WRuCu<sub>2</sub>O<sub>6</sub> [I4/mmm, tetragonal] was studied in r2SCAN (remark: the magnetic order is undecided), where its maximum local moment m<sub>max</sub> equals 0.67 μB, its volume magnetization μ<sub>0M</sub> equals 0.12 T, its spin polarization ratio at the Fermi energy (absolute value) equals 52 % and its ferromagnetic stabilization energy relative to the lowest competing magnetic order equals 15 meV per magnetic atom.